Ni2PtRh5 [I4/mmm], O_i^{0}, calculated in a cell of 32 atoms by r2SCAN → density of states within about 0.4 eV of the Fermi level 1.129 states/eV per atom, spin polarisation near the Fermi level -32.61 %, net spin moment of the cell 19.9 μB, largest spin moment on one atom 1.092 μB
AsInP2Se6 [P21] by r2SCAN → volume 27.6 Å³ per atom
LuO2Sc(11-20) [R-3m], t_film = 8.6 Å by PBEsol → surface energy 1.19 J/m²
PtS4Ti [I41md] by HSEsol → density of states within about 0.4 eV of the Fermi level 0.164 states/eV per atom